compound; functional; adatom–Mo bond length (shortest) at the most stable site [angstrom]; adsorption height at the most stable site, measured from the clean surface's topmost atom [angstrom]; net Bader charge at the lowest-energy adsorption site [e]; abs(μ_spin) on the adatom (Hirshfeld, lowest site) [μB]
single Ni atom adsorbed on Mo(110) at a biaxial strain of −1.5%; r²SCAN+rVV10; 2.38; 1.77; -0.39; 0.00